Simulation summary

## SnCsBrI2 perovskite in P4/mmm, (001) plane strained biaxially by +1.5%, remaining dimensions unchanged
PBEsol results
remark: doubtful
E_strain: 2.890 meV per atom